Computed values

Crystal  Symmetry  Case  Theory  Remark  Classical thermal barrier for hole capture from the 1D configuration-coordinate model, starting charge state -1 [eV]  Marcus-theory energy barrier to hole capture, initial charge -1 [eV]
monoclinic HfO2  P21/c  Sr on Hf's site next to a vacancy of O, on the O site with 3 Hf neighbours at a mean 2.08 Å, net spin 0 μB at charge 0 and 1 μB at charge -1  r²SCAN  the host also self-traps holes; such barriers missed their lab check, and real ones can be far lower  1.42  1.06